| crystal | case | theory | remark | result |
|---|---|---|---|---|
| OH-terminated SiO2(101) (α-cristobalite, single silanols, 4.9 OH nm⁻²) | etch step (*O)3SiF + HF(g) → (*O)2SiF2 + *OH (HF breaking the Si-O back bond; biaxially strained by +2%), lateral cell size: 1.70 nm² | HSE06-D3(BJ)//r2SCAN+rVV10 | r2SCAN+rVV10 missed its lab check on barriers; a higher saddle may lie on the way | activation barrier (from the adsorbed state) 1.63 eV; transition-state energy (relative to the separated reactants) 0.92 eV; reverse barrier 0.95 eV |
| clean Ge(001)-2x1 | reaction B(CH3)3(g) → B(CH3)2* + CH3* (dissociative adsorption; the two halves go to the two atoms of one dimer) at whichever two nearby dimer atoms give the lowest path (bare Ge and bare Ge), 2.56 nm² simulation cell | r2SCAN+rVV10 | this method missed its lab check on barriers | activation barrier (from the adsorbed state) 0.50 eV; transition-state energy (relative to the separated reactants) 0.01 eV; reverse barrier 1.25 eV; overall barrier (largest rise from any state to a later one) 0.50 eV |
| Br-terminated Si(100)-(2×1) (one Br per dimer atom) | etch step F2(g) → F (on a further Br) + F (on the site's neighbour Br), with the surface's Si-Br parted (the first reaction of F2 near the Si-Si back bond of (*Si)2SiBr2; once the site has reacted with 1 Br2), lateral cell size: 1.18 nm² | r2SCAN+rVV10 | this method missed its lab check on barriers; another bond may react more easily; includes the strain of a crowded layer; no saddle was found; one ligand starts as a bridge to another atom; the barrier from the intact adsorbed state is unknown | activation barrier (from the start of the path) 0.00 eV |
| β-Si3N4(0001) (NH2: 6.0 nm⁻², NH: 6.0 nm⁻²) | etch step (*N)2ZrF2 + HF(g) → (*N)ZrF3 + *NH (HF breaking the Zr-N back bond; once the site has reacted with 1 HF; Zr in place of the reacting Si atom; the site also has a dative bond to *NH; the site also has a dative bond to *NH2), lateral cell size: 1.50 nm² | HSE06-D3(BJ)//r2SCAN+rVV10 | r2SCAN+rVV10 missed its lab check on barriers; a higher saddle may lie on the way; the saddle covers only a later part of the step; the saddle may be that of another motion | activation barrier (from the start of the path) 0.41 eV; transition-state energy (relative to the separated reactants) -0.45 eV; overall barrier (largest rise from any state to a later one) 0.41 eV |